{"compound": "orthorhombic KCu₂NbSe₄", "space_group": "Ama2, No. 40", "system": "(001) biaxial strain, ε = -2.4%", "method": "GGA-PBE", "energy relative to the unstrained cell [meV/atom]": 4.254, "mean in-plane stress, positive in tension [GPa]": -1.022}
{"compound": "tetragonal Pb₃SnS₄", "space_group": "P4/mmm, No. 123", "system": "(110) biaxial strain, ε = +0.8%", "method": "GGA-PBEsol", "energy relative to the unstrained cell [meV/atom]": 1.580, "mean in-plane stress, positive in tension [GPa]": 1.226}
{"compound": "zinc-blende AlAs", "space_group": "F-43m", "system": "+0.75% biaxial strain in the (001) plane", "method": "r²SCAN", "energy relative to the unstrained cell [meV/atom]": 0.856, "mean in-plane stress, positive in tension [GPa]": 0.880}
{"compound": "matlockite-type samarium oxychloride", "system": "(110) plane strained biaxially by +1.6%, remaining dimensions unchanged", "method": "PET-OMat-S (machine-learned potential)", "energy relative to the unstrained cell [meV/atom]": 4.834, "mean in-plane stress, positive in tension [GPa]": 2.526}
{"compound": "InAlN2", "space_group": "P3m1", "system": "-0.75% uniaxial strain along [0001]", "method": "CHGNet 0.3.0+D3(BJ) (machine-learned potential)", "energy relative to the unstrained cell [meV/atom]": 0.435, "uniaxial stress, positive in tension [GPa]": -1.476}
{"compound": "8H-SiC", "space_group": "P63mc", "system": "-0.5% uniaxial strain along [1-100]", "method": "PET-OMAD-S (machine-learned potential)", "energy relative to the unstrained cell [meV/atom]": 0.330, "uniaxial stress, positive in tension [GPa]": -2.116}
{"compound": "monoclinic KYAg₈", "space_group": "C2/m, No. 12", "system": "(001) biaxial strain, ε = -1.5%", "method": "MACE-MPA-0 (machine-learned potential)", "energy relative to the unstrained cell [meV/atom]": 1.619, "mean in-plane stress, positive in tension [GPa]": -0.705}
{"compound": "rhombohedral InAlPSb", "space_group": "R3m, No. 160", "system": "(0001) biaxial strain, ε = +1.5%", "method": "SevenNet-0 (machine-learned potential)", "energy relative to the unstrained cell [meV/atom]": 2.549, "mean in-plane stress, positive in tension [GPa]": 0.997}
{"compound": "rhombohedral ScInN₂", "space_group": "R3̄m, No. 166", "system": "(0001) plane strained biaxially by +2%, remaining dimensions unchanged", "method": "GGA-PBEsol", "energy relative to the unstrained cell [meV/atom]": 13.66, "mean in-plane stress, positive in tension [GPa]": 9.075}
{"compound": "TaNbCN", "space_group": "P3m1", "system": "-1.2% biaxial strain in the (0001) plane", "method": "PET-MAD-S 1.6 (machine-learned potential)", "energy relative to the unstrained cell [meV/atom]": 5.885, "mean in-plane stress, positive in tension [GPa]": -7.494}
{"compound": "cubic TiHfO₄", "space_group": "F4̄3m, No. 216", "system": "(001) biaxial strain, ε = +0.5%", "method": "DFT-LDA", "energy relative to the unstrained cell [meV/atom]": 0.236, "mean in-plane stress, positive in tension [GPa]": 0.289}
{"compound": "monoclinic TaNbO₅", "space_group": "Pm, No. 6", "system": "uniaxially strained by +1.5% along [001]", "method": "GGA-PBE", "energy relative to the unstrained cell [meV/atom]": 0.507, "uniaxial stress, positive in tension [GPa]": 1.175}
{"compound": "ε-iron", "system": "(101̄0) biaxial strain, ε = +0.75%", "method": "SevenNet-0 (machine-learned potential)", "energy relative to the unstrained cell [meV/atom]": 0.690, "mean in-plane stress, positive in tension [GPa]": 1.308}
{"compound": "CaIn2", "space_group": "P63/mmc", "system": "-2.4% biaxial strain in the (0001) plane", "method": "r²SCAN", "remark": "doubtful", "energy relative to the unstrained cell [meV/atom]": 13.53}
{"compound": "tetragonal Hg₅Se₄Te", "space_group": "I4̄m2, No. 119", "system": "under uniaxial strain of +1.5% in the [100] direction, other dimensions fixed", "method": "optB88-vdW", "energy relative to the unstrained cell [meV/atom]": 1.356, "uniaxial stress, positive in tension [GPa]": 0.895}
{"compound": "cubic Fe₇Co", "space_group": "Im3̄m, No. 229", "system": "(001) biaxial strain, ε = +1%", "method": "EAM (force field)", "energy relative to the unstrained cell [meV/atom]": 1.381, "mean in-plane stress, positive in tension [GPa]": 1.908}